DFT results

a-Ga-Zn-O (cation ratio Ga:Zn = 1:1), O atom (bonded to 2 Ga and 1 Zn; 3.55 Å from the defect) at an O vacancy (charge 0; the missing O was bonded to 1 Ga and 3 Zn; nearest metals Zn at 1.5 Å, Zn at 1.6 Å, Zn at 1.9 Å, Ga at 1.9 Å and Zn at 3.7 Å); HSE06 on r²SCAN geometries (remark: such values missed their lab check; a learned potential made the glass; the sign means little, as η is near 1); ¹⁷O quadrupole coupling constant (C_Q) -4.66 MHz
P63mc 4H-SiC with 2.78% Cd occupancy of the C sublattice (1.3×10²¹ cm⁻³), periodic neutral impurity centers of 3m symmetry, hexagonal site with a first shell of 4 Si, pristine r2SCAN lattice vectors, non-SOC calculation; r2SCAN meta-GGA (remark: not checked against measurements; another form is close in energy, and other methods may prefer it); calculated average energy of the lowest dopant band in the gap above the VB edge 1.65 eV; calculated bottom of the lowest dopant-induced band in the gap, with respect to the VBM 1.52 eV; calculated E_top − E_VBM of the lowest in-gap impurity band 1.72 eV; filling of the first impurity band in the gap 100 %; cadmium share of the lowest impurity-derived band in the band gap 29 %; weight on atoms neighboring Cd of the lowest impurity band in the band gap 29 %
the reaction HCl* → Cl* + H* on Ir(111) precovered with 7.8 Cl per nm², 1.03 nm² cell; harmonic transition-state theory on r²SCAN+rVV10//rev-vdW-DF2 (remark: the same calculation in rev-vdW-DF2 missed its lab check on clean surfaces' barriers; the search may have missed a lower arrangement of the layer); log10(kf/s⁻¹) at 200 °C 6.2; log10(kf/s⁻¹) at 300 °C 7.2; log10(kf/s⁻¹) at 400 °C 7.8; log10 of the site-normalized backward rate constant in s⁻¹ at unit coverages, 300 °C 8.3; log₁₀ of the reaction probability per gas-surface collision at 300 °C, without blocking by the layer -5.2
Ni at the Σ9 (114)[1-10] symmetric tilt grain boundary in fcc Rh, substituting for Rh 1.7 Å from the boundary plane, one solute atom per 1.23 nm²; r2SCAN meta-GGA (remark: this method missed its lab check); solute segregation energy, referenced to a substitutional site in bulk Rh (negative values favour segregation) -0.19 eV
solid W(iPr-amd)(C3H7N)Cl3 (C3H7N has SMILES CC(C)[N-2]), molecular crystal, P21/c, Z = 8 (primitive cell), ordered model of the disordered structure; rev-vdW-DF2; ρ 1.844 g/cm^3; unique-axis length 13.632 Å
monoclinic HfO2 [P21/c, #14], N substituting for O next to Ca substituting for Hf, charge +2, spin 1/2, on the O site with 3 Hf at a mean 2.08 Å, about C1 symmetry, nucleus: Ca with 6 O at 2.11 to 2.32 Å and 1 N at 2.49 Å, part of the defect, 2.49 Å from the atom with the most spin; DD-PBE0 on HSE06 geometries (remark: the isotropic part lacks core polarization); isotropic hyperfine coupling constant a_iso of ⁴³Ca -1.43 MHz; anisotropic ⁴³Ca hyperfine constant b (A∥ = a + 2b) -0.33 MHz
the aqueous cleavage of the B-O bond of B(OH)F-OSi(OH)3 (a cluster model of borosilicate glass) by H2PO4⁻, 3 further explicit waters, etchant at 1 mol/L, an alternative to the lowest path found, associative path; PBE0-D3(BJ)/SMD//B3LYP-D4 (remark: this method missed its lab check; rough, as a constrained structure stands in for a saddle); ΔG‡ at 25 °C (maximum rise in G from the reactants or any prior minimum) 43.4 kJ mol⁻¹
protolytic elimination of HI from TiI4 + HBr to form TiBrI3 in the gas phase; ωB97X-D3(BJ); molar activation entropy from infinitely separated reactants along the singlet reaction path at 1 bar and 298 K -119.9 J/(mol K); zero-point vibrational energy contribution to the enthalpy of activation from separated reactants along the singlet path -5.2 kJ mol⁻¹